Calculated properties

- IrRhZnSn in F-43m, #216, lattice parameters set to IrRhZnGa values: PBEsol N(E) within ~0.2 eV of E_F 0.471 states/eV per atom, average v_F 4.256 10⁵ m/s, direction-averaged Drude plasma frequency 5.365 eV, orientation-averaged ρλ product 13.39 10⁻¹⁶ Ω m²
- Ti6ZnSb2 in P-62m, #189: r²SCAN N(E) within ~0.2 eV of E_F 0.684 states/eV per atom
- AgMnO2 in C2/m, #12, +2% (100) biaxial strain: r²SCAN (remark: not the ground state) N(E) within ~0.2 eV of E_F 0.032 states/eV per atom, electron spin polarization in an energy window around E_F 99.97 %, largest local spin magnetic moment μ_spin 3.506 μ_B, E_strained − E_unstrained 6.278 meV per atom, ⟨σ_∥⟩ (tension positive) 4.061 GPa
- VPd2Ag in P4/mmm: HSE06 N(E) within ~0.2 eV of E_F 0.669 states/eV per atom, average v_F 4.346 10⁵ m/s, polycrystalline shear modulus in the Voigt-Reuss-Hill approximation 51.71 GPa, Young's modulus (Voigt–Reuss–Hill average) 139.5 GPa, elastic tensor component C11 243.8 GPa, elastic tensor component C12 107.1 GPa